First-principles data

HSE06 hybrid DFT run on MoTeO6 (R-3) (remark: without LO-TO splitting) finished: ω_max(Γ) = 991 cm^-1
r2SCAN meta-GGA run on Ba4Bi2Cd2O12 (P1) finished: D_calc = 7.15 g/cm3, ΔE vs. competing phases = 73 meV per atom, cohesive energy per atom = 4.27 eV/atom
r2SCAN meta-GGA run on Co4Fe3Mn (Im-3m) finished: atomic volume = 12 Å³/atom
r2SCAN meta-GGA run on indium(III) bromide (InBr3) (P-3) finished: shear modulus μ = 10 GPa, modulus of elasticity = 25 GPa